DFT results

## CaZrIr₂Al (I4̄m2)
HSE06 hybrid DFT results
remark: without LO-TO splitting
top optical phonon: 317 cm-1

## 3R-NbSe2 (R3m), -1.5% uniaxial strain along [11-20]
r²SCAN+D3(BJ) results
remark: without LO-TO splitting
top optical phonon: 287 cm-1

## CaInSeS (R3m), on the lattice of CaYSeS
HSE12s results
remark: without LO-TO splitting
top optical phonon: 244 cm-1

## TlPO₄ (Cmcm)
PET-OMAD-S (machine-learned potential) results
remark: without LO-TO splitting
top optical phonon: 1055 cm-1

## Zr₅VN₆ (P3̄m1)
PET-OMAD-S (machine-learned potential) results
remark: not the ground state; without LO-TO splitting
top optical phonon: 577 cm-1

## CoNiSn₄ (P4/mmm)
DFT (PBEsol) results
remark: without LO-TO splitting
top optical phonon: 201 cm-1

## BaMg2Zn2 (C2/m)
DFT (PBEsol) results
remark: without LO-TO splitting
top optical phonon: 234 cm-1

## InGa₅Sb₆ (R3), +2% biaxial strain in the (0001) plane, other dimensions held
PET-OMAD-S (machine-learned potential) results
remark: without LO-TO splitting
top optical phonon: 200 cm-1